Simulation summary

Formula & Space group & Case & Functional & Remark & Result & observed \\
\hline
4H diamond (C) & No. 194 & - & GGA-PBEsol & without LO-TO splitting & ω$_{max}$(Γ) 1316 cm-1 & C (diamond, Fd-3m): highest zone-centre phonon = 1332 cm⁻¹ (single crystal, T2g, Raman) \\
KLuS$_{2}$ & No. 166 & +1.5% biaxial strain in the (10-10) plane & r²SCAN & - & calculated direct gap E$_{g}$,dir 3.561 eV & - \\